wurtzite-phase Al0.86B0.14N (0001) layer between two grounded N-terminated MoN (0001) contacts, 8 cation planes thick, ordered alloy with zigzag chains of the rarer cation, NiAs-type MoN strained to fit the film, abrupt single-domain model, at the interface that the polarization points toward by r2SCAN+rVV10 (remark: not checked against measurements; the electrode is strained by up to 6.4%; an electrode reconstructed) => areal number density of film Al to electrode Mo contacts 7.2 per nm², d_min(Al_film–Mo_electrode) 2.85 Å, average contact length d_avg from aluminum in the film to molybdenum in the electrode 3.06 Å